DFT results

- intermetallic Pt2Pd3 (space group No. 139), neutral Pd vacancy (VPd) (next to 4 Pd and 8 Pt), 25-atom cell: hybrid DFT (HSE06) near-Fermi-level density of states (DOS, window half-width ≈ 0.4 eV) 1.118 states/eV per atom
- Pd3Sr2AsP2 (space group No. 71), neutral Pd vacancy (VPd) (site 2 of 4), 32-atom cell, from the pure elements: DFT-PBEsol E_f 1.27 eV
- calcium copper platinum oxide CaCuPtO4 (space group No. 74), neutral Cu vacancy (VCu), 28-atom cell, from the pure elements: DFT (r2SCAN) E_f 2.11 eV
- intermetallic Ti2NbCo8Al (space group No. 69): DFT-PBEsol volume 11.5 A^3/atom
- MgLiBN2(100) surface (space group No. 119), 15.1 Å film: HSEsol (remark: doubtful: it includes the strain energy of another functional's geometry) E_surf 0.76 J m-2
- intermetallic Ru6IrAg (space group No. 123), neutral interstitial O atom (O_i), 32-atom cell: DFT (r2SCAN) largest host-atom relaxation distance 0.188 Å
- VWS2Se2 (space group No. 1), neutral vanadium vacancy (Vac_V) (next to 1 S and 5 Se), 24-atom cell, from the pure elements: HSE06+D3(BJ) (remark: doubtful: it includes the strain energy of another functional's geometry) E_f 4.73 eV
- tantalum niobium tungsten sulfide Ta2NbWS8 (space group No. 25), neutral W on the Ta site (WTa) (site 2 of 2), 24-atom cell, from the pure elements: DFT (LDA) (remark: doubtful: it includes the strain energy of another functional's geometry) E_f 0.78 eV
- RbC (space group Pnma), (010) surface, 7.0 Å film: DFT (r2SCAN) (remark: doubtful: it includes the strain energy of another functional's geometry) E_surf 0.32 J m-2
- Ag2CdSnSe4 (space group Pm): hybrid DFT (HSE06) computed occupied-unoccupied gap 0.024 eV
- magnesium platinum phosphide Mg2Pt5P2 (space group No. 123): DFT-PBEsol formation energy -0.71 eV atom⁻¹
- intermetallic Ca2Pd6Ga (space group No. 12), In on the Pd site (InPd) (11-fold site), 1 in 24: DFT (LDA) (remark: doubtful: it includes the strain energy of another functional's geometry) substitution energy -0.29 eV